Ag4Cu5Sn2Sb (Cm) was studied in r2SCAN meta-GGA, where its density of states within about 0.4 eV of the Fermi level equals 0.266 states/eV per atom.